Simulation summary

WMo2Se3Te3, neutral Te-on-Se antisite (next to 3 Mo) in a sheet, 27-atom cell | LDA (remark: doubtful) | electron affinity (EA): 3.83 eV
lithium zinc chloride (LiZnCl3) in Cmc21, two-dimensional structure, 1-layer | vdW-DF3-opt2 | electron affinity (EA): 3.38 eV
Pb6S2SeTe3 in C2/m, (010) surface, 13.2 Å film | r2SCAN+rVV10 | electron affinity (EA): 3.63 eV
YHOSe in P21/m, (100) surface, 10.3 Å thick film | r2SCAN+D3(BJ)-ATM | electron affinity (EA): 2.82 eV